crystal & space group & system & method & remark & result \\
\hline
Nb1 O8 Zr3 & I4/mmm & - & GGA-PBE & - & volume 11.0 Å³ per atom \\
Ge2SbAsTe5 & P3m1 & - & rev-vdW-DF2 & - & lattice constant a 4.213 Å; lattice constant c 16.87 Å; density 6.275 g/cm³; mean distance to the nearest neighbour 2.958 Å; shortest distance from Sb to its first shell of neighbours 3.006 Å; longest distance from Sb to its first shell of neighbours 3.177 Å \\
ordered In$_{0.25}$Al$_{0.75}$P$_{0.5}$Sb$_{0.5}$ & Pm & fixed InGa$_3$P$_2$Sb$_2$ cell & GGA-PBE & - & mean distance to the nearest neighbour 2.511 Å; mean distance from the Al site to its 4 nearest neighbours 2.552 Å \\
Ga1 Nb1 O7 Sr3 & I4mm & +1% biaxial strain parallel to (001) & MACE-MPA-0 (machine-learned potential) & - & energy relative to the unstrained cell 1.547 meV/atom; mean in-plane stress, positive in tension 1.720 GPa \\
PbOS & P4/nmm & - & PBE+D3(BJ) & - & density of states within about 0.2 eV of the Fermi level 0.752 states/eV per atom \\
As1 La1 O3 & P2$_1$/m & - & GGA-PBE & without LO-TO splitting & highest zone-center phonon frequency 699 cm⁻¹ \\
ScAlN2 & R-3m & +3.6% biaxial strain in the (10-10) plane & MACE-MPA-0 (machine-learned potential) & - & volume 10.6 Å³ per atom \\
Cu2ZnSnS4 & I-42m & +1.6% biaxial strain in the (001) plane & GGA-PBE & - & strain normal to the (001) plane -1.954 % \\
Mo1 Si6 Ta1 V1 & P2 & -1.2% biaxial strain parallel to (001) & GGA-PBE & - & density of states within about 0.2 eV of the Fermi level 0.377 states/eV per atom; energy relative to the unstrained cell 5.675 meV/atom; mean in-plane stress, positive in tension -5.632 GPa \\
ordered Ga$_{1.5}$Al$_{0.5}$O$_3$ & Cm & +3% biaxial strain parallel to (001) & PET-OMat-S (machine-learned potential) & - & volume 11.1 Å³ per atom \\
CuMnAs & Pmm2 & -0.5% biaxial strain in the (001) plane & GGA-PBE & - & calculated band gap 0.00 eV \\
As1 S1 Sb1 Te2 & - & sheet & PW91 & - & ionization potential 4.77 eV \\